DFT results

Compound  Symmetry  Case  Theory  Remark  E_vac − E_CBM [eV]
triclinic BiSb2GaTe6  P1  nanosheet, 2L  HSE12s  doubtful: this k-mesh is coarse for a metal  4.54